HoIr (space group Pm-3m) was studied in r²SCAN0, where its lattice constant a equals 3.378 Å. In experiments on it, a = 3.383 Å (CsCl type).
Nb2S11Tl4 (space group P-1) was studied in LDA, where its lattice constant a equals 7.380 Å, its lattice constant b equals 8.617 Å, its lattice constant c equals 13.022 Å, its cell angle α equals 73.55 degrees, its cell angle β equals 88.63 degrees and its cell angle γ equals 86.68 degrees.